{"formula": "tellurium dioxide", "sg": "Fm-3m, #225", "case": "wavelength: 193", "xc": "HSE06 with independent particles, at long wavelengths", "long-wave refractive index by independent particles on HSE06's bands": 2.73, "long-wave birefringence by independent particles on HSE06's bands": 0.000, "expt.": "TeO2 (phase not stated): refractive index 2.35 (visible); TeO2 (tellurite, Pbca): size of the birefringence 0.35 (single crystal, at 671 nm)"}
{"formula": "Sr4HfSb4", "sg": "P-43n", "case": "temperature: 300", "xc": "r2SCAN+rVV10", "lattice thermal conductivity in its best direction at 300 K by the Boltzmann equation in r2SCAN [W/(m K)]": 1.13, "mean lattice thermal conductivity with one isotope of each element at 300 K by the Boltzmann equation in r2SCAN [W/(m K)]": 1.13, "share of the heat-carrying phonons' scattering that is by four-phonon collisions at 300 K by the Boltzmann equation in r2SCAN [%]": 4.2, "free path beyond which half of the heat is carried at 300 K by the Boltzmann equation in r2SCAN [nm]": 73.6, "lattice thermal conductivity along a at 300 K by the Boltzmann equation in r2SCAN [W/(m K)]": 1.13, "lattice thermal conductivity along b at 300 K by the Boltzmann equation in r2SCAN [W/(m K)]": 1.13}
{"formula": "AlTi4N5", "sg": "R-3m, #166", "xc": "DFT (r2SCAN)", "density [g/cm³]": 5.17, "cohesive energy [eV/atom]": 6.44, "states at Fermi level [per eV per atom]": 0.307}
{"formula": "KSnSb", "sg": "R3m, #160", "xc": "hybrid DFT (HSE06)", "calculated least direct gap [eV]": 0.83, "density [g/cm³]": 4.18, "energy above competing phases [meV/atom]": -40}
{"formula": "Ni2Be3Si", "sg": "R3m, #160", "xc": "DFT (r2SCAN)", "phonon-limited resistivity at 300 K [μΩ cm]": 25.1}
{"formula": "TlAgZn2As2Se4S2 (101)", "sg": "I222, #23", "xc": "DFT (r2SCAN)", "surface energy [J/m²]": 0.34}
{"formula": "Ba3O2Te", "sg": "Pmmn, #59", "xc": "r2SCAN+rVV10", "volume [Å³ per atom]": 28.1}
{"formula": "Ba2WO5", "sg": "Pca21, #29", "xc": "r2SCAN, of the electrons alone, at long wavelengths", "birefringence": 0.092, "refractive index": 1.900}
{"formula": "Au2Hg3", "sg": "P4132", "xc": "DFT (r2SCAN)", "formation energy [eV per atom]": 0.10}
{"formula": "ZnSe", "sg": "P42/mnm", "xc": "hybrid DFT (HSE06)", "calculated least direct gap [eV]": 2.61, "expt.": "ZnSe (zincblende, F-43m): band gap 2.82 eV (0 K)"}
{"formula": "Sc5Ta2B13", "sg": "Cmcm", "case": "(151) surface", "xc": "DFT (r2SCAN)", "work function [eV]": 3.85}
{"formula": "CaCdS2", "sg": "P3m1, #156", "xc": "DFT (r2SCAN)", "magnetic moment [μB per atom]": 0.00}
{"formula": "V3N2", "sg": "R-3c, #167", "xc": "DFT (r2SCAN)", "bulk modulus [GPa]": 300}
{"formula": "ZnRuO4 (010)", "sg": "P2/c, #13", "xc": "DFT (r2SCAN)", "surface energy [J/m²]": 0.59}
{"formula": "Ba3MgCd5As6", "sg": "I-4m2", "xc": "HSE06+D3", "magnetic moment [μB per atom]": 0.00}
{"formula": "SrCu9Au4", "sg": "P-31m, #162", "xc": "DFT (r2SCAN)", "volume [Å³ per atom]": 15.9}